First-principles data

| formula | functional | remark | computed optical gap E$_{opt}$ from Tauc extrapolation [eV] | refractive index n at λ = 633 nm |
|---|---|---|---|---|
| amorphous Hf87Y13 oxynitride with 23% N | r2SCAN with HSE06's shift | a learned potential made the glass | 3.89 | 2.245 |